Q: What does r²SCAN give for Ba24B8O24P7F (space group Cm, no. 8)?
A: The volume is 22.6 Å^3/atom.